Calculated properties

the gas-phase dissociation Al(OH)(Me-amd)2 → Al(Me-amd)2 + OH, Me-amd: N,N'-dimethylacetamidinato / ωB97M-V//ωB97X-D3(BJ) (remark: not checked against measurements) / D_0: 5.78 eV
amorphous 1:3:2 indium-gallium-zinc oxide, Zn atom (bonded to 4 O; 3.38 Å from the defect) at interstitial H (charge +1; as a hydroxyl; nearest metals Ga at 2.3 Å, Ga at 2.4 Å, Zn at 2.5 Å, Zn at 2.9 Å and Ga at 3.1 Å) / HSE06 on r2SCAN geometries (remark: such values missed their lab check; a learned potential made the glass; includes a lasting rearrangement of the glass) / C_Q(⁶⁷Zn): -18.8 MHz
zincblende AlN with 4.17% Sb cation substitution, stress-free, one quasi-random Al46Sb2N48 cell / HSE06 on r2SCAN+rVV10 geometries (remark: this method missed its lab check) / theoretical bandgap energy (counting any defect levels): 1.46 eV
reaction 1/2 [Cu(Me-amd)]2(g) → Cu(s) + CH3NCCH2(g) + HCN(g) + 3/2 H2(g), Me-amd: N,N'-dimethylacetamidinate / CCSD(T) with measured sublimation enthalpies / reaction enthalpy at 298 K: 2.96 eV
one Ca atom on free-standing monolayer 1T-PtS2 with two S vacancies, one in each face and as close as they can be / r2SCAN+rVV10 (remark: not checked against measurements; the empty opening is metastable) / energy barrier for passing through the monolayer from the landing site: 2.33 eV
TaN (P-62m), dissolved W, rich limits set by the pure elements or spontaneous vacancies, ignoring other compounds / RPBE on r2SCAN geometries (remark: not checked against measurements; may not be converged with the cell's size; this route is in doubt) / activation energy for interstitial diffusion at equilibrium under Ta-rich conditions, referenced to the most stable site: 10.11 eV / activation energy for interstitial diffusion at equilibrium under N-rich conditions, referenced to the most stable site: 12.08 eV
a shorted capacitor of wurtzite Al0.67Sc0.33N (0001) between Mo(110) electrodes, 8 cation planes thick, ordered alloy with zigzag chains of the rarer cation, bcc Mo strained to fit the film, single domain, with 1/3 O added for each outermost cation at its top interface, at the bottom electrode / TASK on r2SCAN+rVV10 geometries (remark: the same calculation in r2SCAN+rVV10 missed its lab check; an interface reacted; includes any change in the interface's bonding) / Φ_n(P away from electrode) − Φ_n(P toward electrode): -0.47 eV
HBr-modified Si(100) (3.4 HBr nm⁻² added to the bare p(2×2) buckled-dimer surface), recoil ejection of H from the surface, kick along the outward normal to the H atom, which has 1 H-Si bond to the surface and lies 0.62 Å below the highest atom, 1.18 nm² cell at 0 K / r2SCAN (remark: Bader's method divides the host's own bonds unreliably) / mean Bader charge on the bonded Si neighbors before the kick: 0.69 e